According to revPBE, tetragonal Pt2Cu3Al5 (space group P4/mmm, #123) ((001) biaxial strain, ε = +1.5%) (remark: doubtful) has a DOS near E_F (about ±0.2 eV) of 0.322 states/eV per atom.
According to PBE, rhombohedral Cd2AsH (space group R3m, #160) (at 2 gigapascals) has a DOS near E_F (about ±0.2 eV) of 0.171 states/eV per atom and an average band velocity magnitude at E_F of 3.964 10⁵ m/s.
At the PBEsol level, rhombohedral Zr5Al2C3 (space group R-3m, #166) (uniaxially strained by -1.5% along [11-20]) shows a DOS near E_F (about ±0.2 eV) of 0.307 states/eV per atom, a strain energy of 3.224 meV atom⁻¹ and a longitudinal stress in uniaxial tension (+) or compression (−) of -4.230 GPa.
At the PBEsol level, ZrTaC2 (space group R-3m) shows a DOS near E_F (about ±0.2 eV) of 0.284 states/eV per atom and an average band velocity magnitude at E_F of 7.186 10⁵ m/s.